Task: estimate the DFT (PBEsol) result for a neutral Ni_Ir center in MgNi2IrO6 [R3] (pure-element reservoirs, 40-atom supercell).
Answer: energy of formation -0.06 eV